Calculated properties

Q: What does SevenNet-0 (machine-learned potential) give for tetragonal TaCoGe2 (space group No. 129)?
A: The Voigt–Reuss–Hill shear modulus is 53.48 GPa, the modulus of elasticity (Hill average) is 146.6 GPa, the elastic constant C11 is 234.0 GPa, the elastic constant C12 is 179.6 GPa, the elastic constant C13 is 159.2 GPa and the elastic constant C33 is 237.0 GPa.